tetragonal Rh₂CuAl₃ (space group P4/mmm, tetragonal)
functional: SCAN
remark: doubtful: it includes the strain energy of another functional's geometry
formation enthalpy: -1.0 eV/atom

orthorhombic LiNaBi₂Te₄ (space group Imma, orthorhombic), Imma order with 46% unlike pairs
functional: DFT-LDA
remark: doubtful: it includes the strain energy of another functional's geometry
formation enthalpy: -0.5 eV/atom